First-principles data

Hf2Zn3Ga (Fmmm, #69)
functional: r2SCAN
ħω_p: 3.81 eV
rms band velocity at the Fermi level: 4.98 ×10⁵ m/s
product of electrical resistivity ρ and carrier mean free path λ: 17.5 ×10⁻¹⁶ Ω m²
ħω_p,min: 3.60 eV
ħω_p (max): 4.12 eV
product of resistivity and electron mean free path along the most favourable axis: 16.2 ×10⁻¹⁶ Ω m²

Ce2PaO6 (P-3m1, #164)
functional: r2SCAN
ħω_p: 0.38 eV
rms band velocity at the Fermi level: 0.35 ×10⁵ m/s
product of electrical resistivity ρ and carrier mean free path λ: 128 ×10⁻¹⁶ Ω m²
ħω_p,min: 0.16 eV
ħω_p (max): 0.45 eV
product of resistivity and electron mean free path along the most favourable axis: 90.6 ×10⁻¹⁶ Ω m²